Computed values

Crystal; Symmetry; Method; Result
Al₂SiTe; I-42d, No. 122; r2SCAN; ΔEf -0.20 eV atom⁻¹
ordered Cd₀.₅Zn₀.₅Te; I-42d, No. 122; r²SCANh; net magnetic moment μ 0.00 μB/atom
half-Heusler MgCuSb; F-43m, No. 216; r2SCAN; "ρ_calc 5.88 g cm⁻³; ΔE vs. competing phases -50 meV atom⁻¹; cohesive energy Ec 3.05 eV atom⁻¹; total DOS at the Fermi energy 0.11 per eV per atom"
BaPt₂Zn₉; I4₁/amd, No. 141; r2SCAN; net magnetic moment μ 0.00 μB/atom